formula  symmetry  system  method  calculated band-gap energy [eV]
Ba3LaMg10Si6  I4mm  -  r²SCAN  0.0
PdAuSn6Sb2  -  slab cut parallel to the (100) plane, with a thickness of about 12 Å, orientation given in the ordered crystal's own axes  r²SCAN  0.0